First-principles data

According to r2SCAN+rVV10, a gain peak (mostly the symmetric C-H stretch of CH3 bonded to N) in the infrared difference spectrum (after less before, reacting groups only, field normal to the surface, 20 cm-1 line width) of the step Ta(NMe2)5 → Ta(NMe2)4* + NMe2* on Ru(0001) (clean) (1.0 nm² per periodic cell) (remark: such values missed their lab check in r2SCAN+rVV10; the product may have lower forms) has a vibrational frequency in the harmonic approximation of 2913 1/cm.
According to rev-vdW-DF2, the reaction CH* → C* + H* on Sc/Si-terminated ScSi(010) (axes c < a < b) (remark: this method missed its lab check) has an Ea from the adsorbed reactant of 1.23 eV.